Calculated properties

* BaLa4 intermetallic [I4/mmm, No. 139], neutral Ba self-interstitial (Ba_i), 25-atom simulation cell: OFR2 electronic DOS in a window of about ±0.4 eV centered on the Fermi energy 1.495 states/eV per atom
* tantalum copper germanide (Ta5Cu4Ge4) [I4/m, No. 87], (101)-oriented surface, 3.4 Å slab: PBEsol work function φ 4.36 eV
* cesium yttrium indium bromide (CsYIn2Br6) [R3, No. 146], neutral In self-interstitial (In_i), 30-atom simulation cell, with respect to the elemental phases: PBEsol formation energy 1.83 eV
* lanthanum gallium oxide (La3GaO) [R-3m, No. 166], O-site N (N_O), substituted fraction x = 1/7: r2SCAN energy of substitution 2.63 eV
* ZrAu2 intermetallic, thin (110)-oriented layer, ~10 Å thick: vdW-DF-cx work function φ 4.50 eV
* tetragonal YSi2, Si-site Ge (Ge_Si), substituted fraction x = 1/20: LDA electronic DOS in a window of about ±0.4 eV centered on the Fermi energy 0.429 states/eV per atom
* ZrPt3Al2 intermetallic [P63/mmc, No. 194], Al-site Si (Si_Al), substituted fraction x = 1/12: r2SCAN cell length a 4.274 Å, c lattice constant 12.23 Å, average nearest-neighbor distance at the 7-coordinate dopant site 2.561 Å, atomic volume change ΔΩ/Ω_0 -0.263 %
* NbRh intermetallic, thin (101)-oriented layer, thickness ≈ 11 Å, V substituted for the outermost Nb: HSE06 electronic DOS in a window of about ±0.2 eV centered on the Fermi energy 0.510 states/eV per atom, spin polarisation near the Fermi level 14.93 %, largest atomic spin magnetic moment 2.275 μ_B
* chromium vanadium molybdenum nitride (CrV2MoN4) [P3m1, No. 156], (11-20)-oriented surface, 6.8 Å slab: HISS (remark: doubtful: this k-mesh is coarse for a metal) work function φ 4.30 eV
* tetragonal CrB [I41/amd], (100) surface, 7.2 Å film: PBEsol work function φ 4.63 eV; vs measured: CrB (Cmcm): work function 3.03 eV (298 K)
* Zr3TiB2 [Cm]: optB88-vdW E_form -0.46 eV atom⁻¹
* Y2CI2 [R-3m, No. 166]: HSE06+D3 calculated lowest direct band-gap energy E_dir 1.598 eV, m_h* (harmonic average over directions) 0.450 m₀
* lanthanum lead iodide (La2PbI2) [P-3m1, No. 164], 2D slab, 1-layer-thick film: r2SCAN+rVV10 E_form -1.50 eV atom⁻¹
* Pd4AuIn3 intermetallic [P4/mmm, No. 123]: PBEsol mean atomic volume 16.8 Å³/atom
* Mo2CuAl9 intermetallic [P312, No. 149], neutral Al vacancy (V_Al) (site 3 of 4), 36-atom simulation cell: PBEsol electronic DOS in a window of about ±0.4 eV centered on the Fermi energy 0.519 states/eV per atom
* InGaSeTe [P63mc, No. 186]: rVV10 K_0 27 GPa
* Ca2PdZn4Si3 [P-4m2], In substituting for Zn (site 1 of 3), 1 in 12: PBEsol (remark: doubtful: it relaxed to a cell whose proportions differ from the given one's by over 8%) electronic DOS in a window of about ±0.4 eV centered on the Fermi energy 0.304 states/eV per atom
* Li2O [Fm-3m], As substituting for O, 1 in 16: r2SCAN cell length a 4.684 Å, average nearest-neighbor distance at the 8-coordinate dopant site 2.315 Å, atomic volume change ΔΩ/Ω_0 7.443 %
* Fe7InC2 [Fm-3m]: r2SCAN volumetric mass density 7.593 g/cm³, mean nearest-neighbour distance 2.095 Å, cell length a 7.738 Å, mean C–neighbor distance (6 nearest neighbors) 1.935 Å
* H4MnPO5F [P-1, No. 2], Mn-site Cr (Cr_Mn), substituted fraction x = 1/4: r2SCAN total magnetic moment per cell 19 μ_B, largest atomic spin magnetic moment 4.427 μ_B
* ScInN2 [P1], Hf substituting for Sc (site 3 of 3), 1 in 6: MACE-MPA-0 (machine-learned potential) energy of substitution 0.02 eV
* titanium manganese germanide (TiMn2Ge) [Fm-3m, No. 225], Ti-site Mg (Mg_Ti), substituted fraction x = 1/8: r2SCAN (remark: doubtful) cell length a 6.105 Å, average nearest-neighbor distance at the 8-coordinate dopant site 2.683 Å, atomic volume change ΔΩ/Ω_0 1.716 %
* NiPt intermetallic [P3m1, No. 156], (11-20)-oriented surface, 4.0 Å slab: MEAM (force field) specific surface energy 1.93 J m⁻²
* indium gallium aluminum nitride (In3Ga4AlN8) [R3m, No. 160], In-site Pb (Pb_In) (site 2 of 3), substituted fraction x = 1/9: r2SCANh (remark: doubtful) calculated widest DOS gap near the Fermi level E_F 0.460 eV, total magnetic moment per cell 0.500 μ_B, largest atomic spin magnetic moment 0.159 μ_B
* magnesium zinc sulfide (MgZnS2) [P3m1, No. 156], (11-20)-oriented surface, 3.9 Å slab: HSE12 ionization energy 7.45 eV
* silver copper fluoride (AgCuF6) [R-3, No. 148], (11-20)-oriented surface, 7.9 Å slab: r2SCAN CBM depth below vacuum 8.83 eV
* ZrTiCu2Si4 [P4mm], neutral Zr vacancy, 32-atom cell: BLYP electronic DOS in a window of about ±0.4 eV centered on the Fermi energy 0.423 states/eV per atom
* InAlPAs [I212121, No. 24], Al-site Ge (Ge_Al), substituted fraction x = 1/8: r2SCAN+D3(BJ)-ATM calculated widest DOS gap near the Fermi level E_F 1.277 eV, calculated highest occupied to lowest unoccupied eigenvalue gap 0.000 eV
* zirconium aluminum oxide (Zr6AlO) [R-3, No. 148], (11-20)-oriented surface, 4.2 Å slab: HSE06 (remark: doubtful: it includes the strain energy of another functional's geometry) specific surface energy 2.01 J m⁻²
* Ir4Sb4Te3S [R3, No. 146]: HSE06 calculated bandgap 1.33 eV
* La3NTeSe (110) [P21/m, No. 11], 11.4 Å slab: r2SCAN mean nearest-neighbour distance 2.641 Å, distance between the top and bottom atomic planes of the slab 10.97 Å, shortest interatomic distance 2.112 Å
* CsNa2Bi intermetallic [P-3m1, No. 164], Bi-site Te (Te_Bi), substituted fraction x = 1/8: optB86b-vdW (remark: doubtful: it includes the strain energy of another functional's geometry) energy of substitution -0.56 eV